{"compound": "monoclinic NaMn2Br6", "space_group": "C2/m, #12", "method": "GGA-PBE", "largest atomic moment [μB]": 3.97, "magnetisation [T]": 0.00, "lead of parallel spins over the best other order [meV per magnetic atom]": -11}
{"compound": "orthorhombic LiLaO2", "space_group": "Pnma, #62", "method": "GGA-PBE", "net magnetic moment [μB per atom]": 0.00}
{"compound": "LaCo4Si4", "space_group": "I4/m", "method": "GGA-PBE", "computed band gap [eV]": 0.00}
{"compound": "KIn3Br4", "space_group": "R3m", "method": "r2SCAN+rVV10", "computed least direct gap [eV]": 1.93}
{"compound": "triclinic Ag3F8", "space_group": "P-1, #2", "method": "r²SCAN", "density [g/cm³]": 5.10, "cohesive energy [eV/atom]": 2.63}
{"compound": "CdZnS2", "space_group": "I-42d", "method": "HSEsol", "computed least direct gap [eV]": 2.54, "density [g/cm³]": 4.61, "energy above competing phases [meV/atom]": 7}
{"compound": "tetragonal Ba5O2S3", "space_group": "I4/mmm, #139", "method": "r2SCAN+rVV10", "density [g/cm³]": 4.34, "energy above competing phases [meV/atom]": 178, "cohesive energy [eV/atom]": 5.03}
{"compound": "rhombohedral Zr2NBr2", "space_group": "R-3m, #166", "method": "r2SCAN+rVV10", "volume [Å³ per atom]": 19.6}
{"compound": "triclinic InSiI5", "space_group": "P1, #1", "method": "r2SCAN+rVV10", "net magnetic moment [μB per atom]": 0.00}
{"compound": "monoclinic SrCaMnP2", "space_group": "Cc, #9", "method": "r²SCAN", "largest atomic moment [μB]": 3.88, "magnetisation [T]": 0.00, "lead of parallel spins over the best other order [meV per magnetic atom]": -129}
{"compound": "orthorhombic GdMn2PN", "space_group": "Cmcm, #63", "method": "r²SCAN", "formation energy [eV per atom]": -1.09}
{"compound": "hexagonal CaMn2", "space_group": "P63/mmc, #194", "method": "r²SCAN", "density [g/cm³]": 3.83, "energy above competing phases [meV/atom]": 82, "cohesive energy [eV/atom]": 2.76, "states at Fermi level [per eV per atom]": 0.49}
{"compound": "cubic cobalt orthogermanate (Co2GeO4)", "space_group": "Fd-3m, #227", "method": "r2SCAN+U+rVV10", "remark": "the magnetic order is undecided", "net magnetic moment [μB per atom]": 0.00}
{"compound": "orthorhombic K2Zr2S5", "space_group": "Pmm2, #25", "method": "the learned potential PET-MAD, at its own relaxed structure and not DFT's", "volume in a learned potential, at its own relaxed structure [Å³ per atom]": 27.31, "formation energy in a learned potential, at its own relaxed structures [eV per atom]": -1.705, "energy above rivals in a learned potential, at its own relaxed structures [meV per atom]": 65}
{"compound": "VCoAs", "space_group": "Pnma", "method": "r2SCAN linear response", "magnon bandwidth by linear response [meV]": 298, "Curie-Weiss temperature by linear response [K]": -630, "magnon speed by linear response [km/s]": 68.3}
{"compound": "rhombohedral KMgBe3F9", "space_group": "R3, #146", "method": "r²SCAN", "electronic permittivity by r2SCAN": 1.70}